Computed values

MgY2P2Br2 (R3m)
functional: TPSS
electron effective mass m*: 0.40 m_e

LaAlInN3 (P3m1)
functional: PBE+SOC
electron effective mass m*: 0.47 m_e

ordered In0.75Sc0.25N (P3m1)
functional: DFT-PBEsol
electron effective mass m*: 0.11 m_e

ordered MgS0.25Se0.25Te0.5 (P3m1)
functional: DFT-PBEsol
electron effective mass m*: 0.21 m_e

Hf3SnO8 (Immm)
functional: LAK
electron effective mass m*: 0.55 m_e

boron nitride (P-6m2), biaxially strained by +4.5% in the (0001) plane, cell otherwise fixed
functional: r2SCAN+rVV10
remark: doubtful
electron effective mass m*: 0.80 m_e

calcium metaniobate (Fm-3m)
functional: DFT (LDA)
electron effective mass m*: 0.37 m_e

rocksalt strontium telluride (Fm-3m), (001) in-plane biaxial strain of -1.5%
functional: SCAN
remark: doubtful
electron effective mass m*: 0.35 m_e

BAlN2 (P-4m2)
functional: DFT (LDA)
electron effective mass m*: 0.43 m_e

tantalum(V) nitride (Imm2), biaxially strained by +3% in the (001) plane, cell otherwise fixed
functional: GLLB-SC
electron effective mass m*: 2.00 m_e

ordered Ge2.5Sn0.5N4 (Pm)
functional: rSCAN
electron effective mass m*: 0.21 m_e

ordered Ba0.5Sr0.5TiO3 (I4mm)
functional: DFT-PBEsol
electron effective mass m*: 0.57 m_e

LuYO3 (P3m1), on the lattice of LaYO3
functional: mBJ
electron effective mass m*: 1.04 m_e

AlGaBP3 (C222_1), shear strain of +3% between the [010] and [001] directions
functional: DFT-PBE
electron effective mass m*: 0.35 m_e

orthorhombic ZnSiN2 (Pna21)
functional: DFT-PBEsol
electron effective mass m*: 0.33 m_e

SnCu3CdSiO8 (R3m)
functional: DFT-PBEsol
remark: doubtful: the gap is so narrow that the bands may be inverted
electron effective mass m*: 1.49 m_e

Ca2SrP2O8 (R-3m), +1.2% uniaxial strain along [0001]
functional: vdW-DF-cx
electron effective mass m*: 1.55 m_e

Zr2HfSiO8 (Amm2)
functional: DFT-r2SCAN
electron effective mass m*: 0.86 m_e

TiSi4C5 (I-4m2)
functional: GFN1-xTB (tight binding)
electron effective mass m*: 5.54 m_e

Zr3SiO8 (P-43m)
functional: DFT-r2SCAN
electron effective mass m*: 3.12 m_e

Ba3Si6N2O12 (P-3), -2% [1-100] uniaxial strain
functional: DFT-PBEsol
electron effective mass m*: 0.47 m_e

Na3SbSeS3 (R3m), (0001) in-plane biaxial strain of -1.5%
functional: DFT-r2SCAN
electron effective mass m*: 0.87 m_e

AlB2N3 (P63/mmc), at 6 GPa
functional: GLLB-SC
electron effective mass m*: 0.64 m_e

AuNa5O2S (P4/mmm), biaxially strained by -2.4% in the (001) plane, cell otherwise fixed
functional: DFT-PBE
electron effective mass m*: 0.49 m_e